HfCoGa (P-62m, hexagonal), (11-21)-oriented surface, outermost layer Co, subsurface Ga
functional: r2SCAN meta-GGA
work function φ: 4.43 eV

CaPt5 (P6/mmm, hexagonal), (10-11)-oriented surface, outermost layer Pt, subsurface CaPt2
functional: r2SCAN meta-GGA
work function φ: 4.66 eV

MgZn2-type HfAl2, (10-11)-oriented surface, outermost layer half a plane of Hf, subsurface HfAl
functional: r2SCAN meta-GGA
work function φ: 3.82 eV

CaNiGa4 (Cmcm, orthorhombic), (010)-oriented surface, outermost layer half a plane of Ga, subsurface Ga
functional: r2SCAN meta-GGA
work function φ: 4.18 eV

HoB12 (Fm-3m, cubic), (111)-oriented surface, outermost layer 6 B, subsurface 3 B
functional: r2SCAN meta-GGA
work function φ: 6.19 eV
experimental value: HoB12 (phase not stated): work function 4.43 eV (compact sample, effective value at 1900 K, thermionic emission)

TiNbGaC (P-6m2), (10-10) surface, ending in Ga (out of Nb2Ga) over 2 Ti (out of Ti2Ga) and 2 C
functional: r2SCAN meta-GGA
work function φ: 3.96 eV

cubic Laves phase HoIr2, (111)-oriented surface, outermost layer half a plane of Ho, subsurface Ir
functional: r2SCAN meta-GGA
work function φ: 3.81 eV

La4PSe3 (Cmmm, orthorhombic), (010)-oriented surface, outermost layer La, subsurface 2 Se
functional: r²SCAN+rVV10
work function φ: 2.40 eV

Hf2Ti2C3 (C2/m), (100) surface, ending in C over Hf
functional: r2SCAN meta-GGA
work function φ: 5.61 eV

CeErS3 (P21/m, monoclinic), (10-1)-oriented surface, outermost layer S (out of CeS), subsurface S, Er, Ce (out of CeS) and ErS2
functional: r2SCAN meta-GGA
work function φ: 4.48 eV

Ba2LaCu2CoO7 (Pmmm, orthorhombic), (001)-oriented surface, outermost layer Ba, subsurface O
functional: r2SCAN meta-GGA
work function φ: 1.18 eV

SrAu2Sn2 (P4/nmm), (100) surface, ending in SrAu2Sn2 over SrAu2Sn2
functional: r2SCAN meta-GGA
work function φ: 3.97 eV

PdIn (Pm-3m, cubic), (100)-oriented surface, outermost layer Pd, subsurface In
functional: r2SCAN meta-GGA
work function φ: 4.64 eV

VSn2 (Fddd, orthorhombic), (001)-oriented surface, outermost layer Sn, subsurface V
functional: r2SCAN meta-GGA
work function φ: 4.39 eV

Ca5AuZn2 (I4/mcm, tetragonal), (110)-oriented surface, outermost layer Zn, subsurface Ca4Zn2
functional: r2SCAN meta-GGA
work function φ: 3.33 eV

Zr6ON (R32, rhombohedral), (0001)-oriented surface, outermost layer O, subsurface 3 Zr and O
functional: r2SCAN meta-GGA
work function φ: 3.92 eV

HfFeGe (P-62m, hexagonal), (10-10)-oriented surface, outermost layer Hf, subsurface Ge
functional: r2SCAN meta-GGA
work function φ: 3.90 eV

Ti2AlN (R3m, rhombohedral), (0001)-oriented surface, outermost layer Al, subsurface Ti and N
functional: r2SCAN meta-GGA
work function φ: 4.03 eV

Sc2TiRh5B2 (P4/mbm, tetragonal), (110)-oriented surface, outermost layer half a plane of Ti, subsurface ScRh2
functional: r2SCAN meta-GGA
work function φ: 3.79 eV

LiLaBi2 (P4/nmm, tetragonal), (001)-oriented surface, outermost layer 2 Bi, subsurface La
functional: r²SCAN+rVV10
work function φ: 5.13 eV

Ti2MnGa (P4/mmm, tetragonal), (101)-oriented surface, outermost layer half a plane of Mn, subsurface Ti
functional: r2SCAN meta-GGA
work function φ: 4.02 eV

perovskite-type YRh3B (Pm-3m, cubic), (110)-oriented surface, outermost layer half a plane of Rh, subsurface YRhB
functional: r2SCAN meta-GGA
work function φ: 4.01 eV

Hf3ZrBN3 (Pm-3m, cubic), (210)-oriented surface, outermost layer Hf2BN, subsurface HfZrN2
functional: r2SCAN meta-GGA
work function φ: 3.27 eV

Ti8C5 (R-3m), (10-11) surface, ending in 2 C over 4 Ti
functional: r2SCAN meta-GGA
work function φ: 5.43 eV

La8Ir5Pd (I-4, tetragonal), (100)-oriented surface, outermost layer IrPd, subsurface 2 La
functional: r2SCAN meta-GGA
work function φ: 2.62 eV

Co2AlSi (Fm-3m, cubic), (111)-oriented surface, outermost layer half a plane of Co, subsurface Al
functional: r2SCAN meta-GGA
work function φ: 4.22 eV

Li2RhAl (F-43m, cubic), (100)-oriented surface, outermost layer half a plane of LiAl, subsurface LiRh
functional: r2SCAN meta-GGA
work function φ: 3.31 eV

tetragonal VIr, (100)-oriented surface, outermost layer Ir, subsurface V
functional: r2SCAN meta-GGA
work function φ: 4.52 eV

half-Heusler TaCoSn, (100)-oriented surface, outermost layer half a plane of Co, subsurface TaSn
functional: r2SCAN meta-GGA
work function φ: 3.75 eV

ordered YGe0.25Si0.75 (Pmm2, orthorhombic), (010)-oriented surface, outermost layer Y2Si2, subsurface Y2GeSi
functional: r2SCAN meta-GGA
work function φ: 3.73 eV

ScCu2Si2 (I4/mmm, tetragonal), (001)-oriented surface, outermost layer half a plane of Sc, subsurface Si
functional: r2SCAN meta-GGA
work function φ: 3.79 eV

Sc3RuC4 (C2/m, monoclinic), (20-1)-oriented surface, outermost layer 2 C, subsurface Sc and Ru
functional: r2SCAN meta-GGA
work function φ: 4.24 eV